Computed values

r²SCAN run on YRuB4 (space group Pbam, #55) finished: mean Bader charge (Y) = 1.81 e, mean Bader charge (Ru) = 0.03 e, mean Bader charge (B) = -0.46 e